First-principles data

According to VASP (PBE), Ga in the Si(001) surface at a strain of +3% and H chemical potential Δμ = −0.365 eV has a surface energy γ of 0.621 J/m², a critical Δμ for surface clearing of -0.960 eV, an average surface stress f of 0.278 N/m, a separation from the nearest phase boundary of 0.20 eV and an E_seg of -0.420 eV.